PBEsol predicts that PdSi (space group P4/nmm) has a computed band-gap energy of 0.0 eV. When PdSi (B31, Pnma) is measured, the band gap is 0 eV (a metal, no gap).
SevenNet-0 (machine-learned potential) gives the Sc_Zr defect in Ta2ZrC3 (space group P-3m1) (1 in 4) an energy of substitution of 0.0 eV.
PBEsol gives a FeBiO3(11-20) slab (space group R3c) (8.2 Å film) (remark: not the ground state; doubtful: differences from other cells or methods may come from unequal k-meshes, smearings or other settings) a maximum local spin moment of 2.704 μ_B.
PBEsol predicts that the V_N^0 defect (next to 3 Ti and 3 W) in WTaTiN3 (space group P3m1) (24-atom cell, from the pure elements) has an E_f of 4.0 eV.